DFT results

According to LAK on r2SCAN geometries, a Ga atom (bonded to 4 O at 1.83 to 1.98 Å) in a-InGaZnO$_4$ at a low density of 5.53 g/cm³ (defect-free, quenched sample 6) (remark: such values missed their lab check; a learned potential made the glass) has a C_Q(⁷¹Ga) of 21.6 MHz.
At the r2SCAN with semicore states level, a Ga atom (bonded to 4 O at 1.81 to 1.92 Å) in a-In-Ga-O (cation ratio In:Ga = 1:5) (defect-free, quenched sample 1) (remark: such values missed their lab check; a learned potential made the glass) shows a C_Q(⁷¹Ga) of 26.0 MHz.
According to DFT-r2SCAN, a Ga atom (bonded to 5 O; 2.81 Å from the defect) at an O vacancy holding two H (charge +2; as one H on metal and a hydroxyl; the missing O was bonded to 3 Ga; nearest metals Ga at 1.8 Å, Ga at 1.9 Å, Ga at 2.4 Å, Ga at 3.1 Å and Ga at 3.5 Å) in amorphous Ga$_2$O$_3$ (remark: such values missed their lab check; a learned potential made the glass) has a C_Q(⁷¹Ga) of 16.3 MHz and a quadrupole asymmetry parameter η of 0.15.